DFT results

Y4PtSe2S (P2/m, monoclinic), neutral V_Pt center, 32-atom cell, from the pure elements / r2SCAN+SOC (remark: doubtful: it includes the strain energy of another functional's geometry) / formation energy: 2.9 eV
HfPtSi2 (Pmn21), neutral Hf-on-Pt antisite, 32-atom cell, from the pure elements / MACE-MPA-0 (machine-learned potential) / formation energy: 0.4 eV
HfGe3O8 (P2/m, monoclinic), neutral Li_i center, 48-atom cell, from the pure elements / r2SCAN+rVV10 (remark: doubtful: it includes the strain energy of another functional's geometry) / formation energy: -0.2 eV
TiNb2WC2 (titanium niobium tungsten carbide) (Pm, monoclinic), neutral Ti_i center, 24-atom cell, from the pure elements / SevenNet-0 (machine-learned potential) / formation energy: 3.6 eV
Co3NiSi2 (cobalt nickel silicide) (Pmn21, orthorhombic), neutral Ni_Si center (next to 8 Co and 2 Ni), 24-atom cell, from the pure elements / PET-OMat-S (machine-learned potential) / formation energy: 2.1 eV
La5Sn3Br (lanthanum tin bromide) (P63/mcm, hexagonal), neutral V_La center (7-fold site), 36-atom cell, from the pure elements / MACE-MPA-0 (machine-learned potential) / formation energy: 2.0 eV
Mg5Y intermetallic (R32, rhombohedral), neutral V_Mg center (next to 9 Mg and 3 Y), 24-atom cell, Mg-rich / GGA-PBEsol / formation energy: 1.2 eV
In5GaTeSe5, neutral Te-on-Se antisite (site 2 of 5) in a sheet, 36-atom cell, from the pure elements / r²SCAN / formation energy: 0.3 eV